DFT results

B on Si's site next to P on Si's site in β-Si3N4 (P63/m) (charge -1, spin 1/2, about C1 symmetry, nucleus: N with 1 P at 1.71 Å and 2 Si at 1.74 to 1.75 Å, 1.71 Å from the atom with the most spin) was studied in HSE06 hybrid DFT (remark: this charge is never the stable one), where its nitrogen-14 hyperfine interaction tensor eigenvalue closest to zero equals 46.9 MHz, its principal component of A(¹⁴N) with the second-largest magnitude equals 47.2 MHz, its A(¹⁴N) principal value (largest in magnitude) equals 53.3 MHz and its part of the ¹⁴N hyperfine constant a_iso due to core-electron spin polarization equals -0.87 MHz.
The Hᵢ–Nᵢ pair in wurtzite aluminum nitride (P6₃mc, #186) (charge +1, spin 1/2, about C1 symmetry, nucleus: N with 4 Al at 1.85 to 1.90 Å, 2.77 Å from the atom with the most spin) was studied in HSE06 hybrid DFT, where its nitrogen-14 hyperfine interaction tensor eigenvalue closest to zero equals 2.48 MHz, its principal component of A(¹⁴N) with the second-largest magnitude equals 2.50 MHz, its A(¹⁴N) principal value (largest in magnitude) equals 6.64 MHz and its part of the ¹⁴N hyperfine constant a_iso due to core-electron spin polarization equals -1.18 MHz.
Within HSE06 hybrid DFT, Hᵢ in hexagonal gallium nitride (charge 0, spin 1/2, about C3v symmetry, nucleus: N with 4 Ga at 1.94 to 1.95 Å, 5.18 Å from the atom with the most spin, mean of 3 alike) (remark: this charge is never the stable one) is found to have a nitrogen-14 hyperfine interaction tensor eigenvalue closest to zero of 1.73 MHz, a principal component of A(¹⁴N) with the second-largest magnitude of 1.75 MHz, an A(¹⁴N) principal value (largest in magnitude) of 2.74 MHz and a part of the ¹⁴N hyperfine constant a_iso due to core-electron spin polarization of -0.28 MHz.
V_B in cubic BN (boron nitride) (F4̄3m, #216) (charge -1, spin 1, about Cs symmetry, nucleus: N with 4 B at 1.56 to 1.59 Å, 2.45 Å from the atom with the most spin, mean of 4 alike) was studied in HSE06 hybrid DFT, where its nitrogen-14 hyperfine interaction tensor eigenvalue closest to zero equals 2.42 MHz, its principal component of A(¹⁴N) with the second-largest magnitude equals 2.45 MHz, its A(¹⁴N) principal value (largest in magnitude) equals 6.14 MHz and its part of the ¹⁴N hyperfine constant a_iso due to core-electron spin polarization equals -1.11 MHz.
Fe on Si's site in Si2N2O (Cmc21) (charge -1, spin 5/2, about C1 symmetry, nucleus: N with 2 Si at 1.67 to 1.68 Å and 1 Fe at 1.89 Å, 1.89 Å from the atom with the most spin) was studied in HSE06 hybrid DFT, where its nitrogen-14 hyperfine interaction tensor eigenvalue closest to zero equals 2.62 MHz, its principal component of A(¹⁴N) with the second-largest magnitude equals 4.29 MHz, its A(¹⁴N) principal value (largest in magnitude) equals 5.86 MHz and its part of the ¹⁴N hyperfine constant a_iso due to core-electron spin polarization equals -1.49 MHz.
The N_O–N_O pair in low quartz (silica) (charge +1, spin 1/2, about C1 symmetry, nucleus: N with 1 N at 1.38 Å and 2 Si at 1.81 to 1.87 Å, part of the defect and with the most spin) was studied in HSE06 hybrid DFT, where its nitrogen-14 hyperfine interaction tensor eigenvalue closest to zero equals -2.66 MHz, its principal component of A(¹⁴N) with the second-largest magnitude equals -3.14 MHz, its A(¹⁴N) principal value (largest in magnitude) equals 71.6 MHz and its part of the ¹⁴N hyperfine constant a_iso due to core-electron spin polarization equals -24.6 MHz.
Within HSE06 hybrid DFT, N on C's site next to interstitial H in C (Fd-3m) (charge +1, spin 1/2, about C3v symmetry, nucleus: N with 1 H at 1.07 Å and 3 C at 1.49 Å, part of the defect, 2.27 Å from the atom with the most spin) is found to have a nitrogen-14 hyperfine interaction tensor eigenvalue closest to zero of 41.7 MHz, a principal component of A(¹⁴N) with the second-largest magnitude of 41.7 MHz, an A(¹⁴N) principal value (largest in magnitude) of 89.5 MHz and a part of the ¹⁴N hyperfine constant a_iso due to core-electron spin polarization of -16.0 MHz.
Within HSE06 hybrid DFT, the Ge_In–N_O pair in cubic indium oxide (charge +1, spin 1/2, on the In site with 6 O at a mean 2.18 Å, about C1 symmetry, nucleus: N with 1 Ge at 1.96 Å and 3 In at 2.21 to 2.50 Å, part of the defect and with the most spin) (remark: this charge is never the stable one) is found to have a nitrogen-14 hyperfine interaction tensor eigenvalue closest to zero of -11.1 MHz, a principal component of A(¹⁴N) with the second-largest magnitude of -11.5 MHz, an A(¹⁴N) principal value (largest in magnitude) of 100 MHz and a part of the ¹⁴N hyperfine constant a_iso due to core-electron spin polarization of -38.7 MHz.
N on O's site in α-quartz GeO2 (P3121) (charge 0, spin 1/2, about C1 symmetry, nucleus: N with 2 Ge at 1.82 to 1.83 Å, part of the defect and with the most spin) was studied in HSE06 hybrid DFT, where its nitrogen-14 hyperfine interaction tensor eigenvalue closest to zero equals -15.5 MHz, its principal component of A(¹⁴N) with the second-largest magnitude equals -15.6 MHz, its A(¹⁴N) principal value (largest in magnitude) equals 109 MHz and its part of the ¹⁴N hyperfine constant a_iso due to core-electron spin polarization equals -41.8 MHz.